Formula & Space group & Case & Theory & Remark & Result \\
\hline
wurtzite AlN & - & Mo_Al defect, charge 0, spin 1/2, about Cs symmetry, nucleus: Al with 4 N at 1.87 to 1.91 Å, 3.3 Å from the atom with the most spin, mean of 2 alike & DD-PBE0 on HSE06 geometries & the ground state is unsure; the sign means little, as η is near 1 & ²⁷Al CQ -3.13 MHz \\
α-Al₂O₃ & R3̄c & Re_Al defect, charge +1, spin 3/2, about C3 symmetry, nucleus: Al with 6 O at 1.85 to 1.97 Å, 3.3 Å from the atom with the most spin, mean of 3 alike & DD-PBE0 on HSE06 geometries & - & ²⁷Al CQ 1.81 MHz; spin density integrated over the atom's Voronoi cell 0.005 electrons \\